Calculated properties

With rev-vdW-DF2, we obtain for CCC adsorbate on Al/Cu-terminated η2-CuAl(001) slab (axes b < c < a) a total net Bader charge summed over the adsorbate atoms of -2.70 e, a ΔΦ upon adsorption (1 adsorbate per 1.23 nm²) of 0.26 eV and a maximum harmonic vibrational wavenumber of the adsorbate of 1586 cm-1.
Calculations on Hf(NEtMe)4 adsorbed on Ge(100)-(2×1), with one OH and one H on each dimer, and every OH on the same side of the row (non-dissociative adsorption, θ = 0.39 nm⁻²) with r2SCAN+rVV10 (remark: at best metastable, as a reacted form is lower in r2SCAN+rVV10) yield a q$_{ads}$ (Bader, net) of 0.05 e and a ΔE$_{vac}$ on adsorption of 0.08 eV.
Calculations on CHCHCCHCHCHCCH(ads) on Rh(100) with rev-vdW-DF2 yield a total net Bader charge summed over the adsorbate atoms of -0.78 e, a ΔΦ upon adsorption (1 adsorbate per 1.16 nm²) of -0.84 eV and a maximum harmonic vibrational wavenumber of the adsorbate of 3038 cm-1.
With rev-vdW-DF2, we obtain for CH3 adsorbed on Al/Sc-terminated Al3Sc(111) precovered with 2.5 (MeCp) per nm² (surface cell area 2.03 nm²) (remark: the surface itself rearranges; may include a further rebuilding of the surface) a total net Bader charge summed over the adsorbate atoms of -0.76 e, a ΔΦ (after minus before adsorption) of -0.01 eV and a maximum harmonic vibrational wavenumber of the adsorbate of 2980 cm-1.
With r2SCAN+rVV10, we obtain for Si(OEt)4 adsorbed on fluorinated rutile TiO2(110), with 5.2 terminal F and 5.2 bridging F per nm² (coverage 0.87 per nm², intact) (remark: the surface is metastable, as it has a lower form; a bond of the surface opens) a q$_{ads}$ (Bader, net) of 0.26 e and a ΔE$_{vac}$ on adsorption of -2.34 eV.
With rev-vdW-DF2, we obtain for atomic H on NH-precovered Mo(321) (14.4 NH/nm²) (surface cell area 1.11 nm²) (remark: the search may have missed a lower arrangement of the layer) a total net Bader charge summed over the adsorbate atoms of -0.40 e, a ΔΦ (after minus before adsorption) of -0.08 eV and a maximum harmonic vibrational wavenumber of the adsorbate of 1330 cm-1.
Calculations on ZnEt2 adsorbed on graphite(0001) (non-dissociative adsorption, θ = 0.77 nm⁻²) with r2SCAN+rVV10 yield a q$_{ads}$ (Bader, net) of 0.00 e and a change in surface work function due to the adsorbate of 0.04 eV.
With r2SCAN+rVV10, we obtain for pyridine adsorbed on α-cristobalite SiO2(101) with 4.9 NH2 per nm² (non-dissociative adsorption, θ = 0.61 nm⁻²) (remark: the surface is metastable, as it has a lower form) a q$_{ads}$ (Bader, net) of 0.02 e and a ΔE$_{vac}$ on adsorption of -0.14 eV.
Calculations on HCOOH adsorbed on Ru(0001) precovered with 3.1 Me-amd per nm² (1.59 nm² cell, Me-amd: N,N'-dimethylacetamidinate) with rev-vdW-DF2 yield a total net Bader charge summed over the adsorbate atoms of -0.18 e, a ΔΦ (after minus before adsorption) of 0.57 eV and a maximum harmonic vibrational wavenumber of the adsorbate of 2790 cm-1.
With rev-vdW-DF2, we obtain for SiHCl$_3$ on TaSi$_2$(10$\bar{1}$2) with Si termination and an Br precoverage of 7.9 per nm² (surface cell area 1.53 nm²) (remark: the surface itself rearranges; the layer has a lower arrangement that the search missed; may include a further rebuilding of the surface) a total net Bader charge summed over the adsorbate atoms of 0.00 e, a ΔΦ (after minus before adsorption) of -0.22 eV and a maximum harmonic vibrational wavenumber of the adsorbate of 2238 cm-1.
With rev-vdW-DF2, we obtain for Ir(CH$_2$CHCH$_2$)$_3$ adsorbed on Ir(211) with a precoverage of 7.7 NH nm⁻² (surface cell area 1.82 nm²) a total net Bader charge summed over the adsorbate atoms of -0.37 e, a ΔΦ (after minus before adsorption) of -0.04 eV and a maximum harmonic vibrational wavenumber of the adsorbate of 3083 cm-1.
Calculations on Ti(CH3)Cp2 adsorbed on Si/Ti-terminated Ti5Si3(0001) with rev-vdW-DF2 (remark: the program warned about an electronic state; an adsorbate's ring lies on the surface, and has nearly left its metal; some starts fell apart, so it may be short-lived) yield a total net Bader charge summed over the adsorbate atoms of -1.51 e, a ΔΦ upon adsorption (1 adsorbate per 1.44 nm²) of -0.80 eV and a maximum harmonic vibrational wavenumber of the adsorbate of 3159 cm-1.